At the r2SCAN + transition-state theory with r2SCAN vibrations level, SiZr (space group Cmcm) (0.2 at.% excess Zr) (remark: this method missed its lab check on diffusion in compounds; a lower path may exist) shows an E_a of the net-transport (non-tracer) diffusivity of Si along b at 300 °C of 4.47 eV, a log10 D_Si (cm²/s) at 100 °C, ∥ b, net transport, not tracer of -62.4, a log10 D_Si (cm²/s) at 300 °C, ∥ b, net transport, not tracer of -41.3, a log10 D_Si (cm²/s) at 400 °C, ∥ b, net transport, not tracer of -35.4, a pre-exponential D_0 for net mass transport of Si along [010], non-tracer of 0.01 cm²/s and an activation volume of the non-tracer, net-transport diffusivity of Si in the [010] direction of 0.78 atomic volumes. According to r2SCAN + transition-state theory with r2SCAN vibrations, PdSi (space group Pnma) (0.2 at.% excess Si) (remark: this method missed its lab check on diffusion in compounds; a lower path may exist) has an E_a of Si net-transport diffusivity (not tracer) at 300 °C, ∥ c of 2.57 eV, a log₁₀(D_c / cm² s⁻¹) for net Si transport at 100 °C (non-tracer) of -33.2, a log₁₀(D_c / cm² s⁻¹) for net Si transport at 300 °C (non-tracer) of -22.1, a log₁₀(D_c / cm² s⁻¹) for net Si transport at 400 °C (non-tracer) of -18.8, a D_0,c(Si), net-transport diffusivity, not tracer of 3 cm²/s and a ΔV* for Si diffusion ∥ c (net transport, not tracer) of 0.83 atomic volumes. At the PBEsol + transition-state theory with r2SCAN vibrations level, TiSi2 (space group Cmcm) (0.2 at.% excess Ti) (remark: the same calculation in r2SCAN missed its lab check on diffusion in compounds; leaves out a mechanism that could be faster; a lower path may exist) shows an E_a of the net-transport (non-tracer) diffusivity of Si along a at 300 °C of 0.97 eV, a base-10 logarithm of the net-transport diffusion coefficient of silicon along [100], as distinct from its tracer value, in cm²/s at 100 °C of -15.9, a base-10 logarithm of the net-transport diffusion coefficient of silicon along [100], as distinct from its tracer value, in cm²/s at 300 °C of -11.3 and a base-10 logarithm of the net-transport diffusion coefficient of silicon along [100], as distinct from its tracer value, in cm²/s at 400 °C of -10.0.